Crystal & Space group & Case & Theory & E$_{surf}$ [J/m2] \\
\hline
Sc$_{5}$AgIn$_{2}$ & Cmmm, #65 & (001) surface & r²SCAN & 1.22 \\